Pd₈Cu₂In in C2/m, No. 12, F interstitial by r²SCAN → F binding energy (one added atom) 0.14 eV, volume occupied by a single inserted F atom 14.5 Å3, change in total cell magnetisation on addition of one fluorine atom 0.00 Bohr magnetons